Computed values

When the HfH2(CH3O)2 + AlH3 → HfH3(CH3O) + AlH2(CH3O) ligand-exchange transition state in the gas phase (S = 0 pathway) is calculated with ωB97X-D3(BJ), the bond-breaking Hf···O distance is 1.95 angstrom, the Mayer bond order of the breaking Hf–O bond is 0.88, the bond-breaking Al···H distance is 2.09 angstrom, the Mayer bond order of the breaking Al–H bond is 0.20, the length of the developing hafnium–hydrogen bond is 1.89 angstrom and the Mayer bond order of the developing hafnium–hydrogen bond is 0.77.
We ran B3LYP-D4/C-PCM on the first transition state in the aqueous cleavage of the Hf-O bond of HfF3-OSi(OH)3 (a cluster model of a silicate of Hf) by HF with H3O⁺ (3 further explicit waters, etchant at 1 mol/L, its parts already together, a path on which the metal first binds the new group; at this point: Hf-F forms and H transfer) and found that its interatomic distance r(Hf-O) for the bond to the departing group is 2.330 angstrom, its imaginary frequency magnitude is 87 cm-1, its r(Hf–F, forming) is 2.861 angstrom and its bond angle between the attacking and departing groups is 71 deg.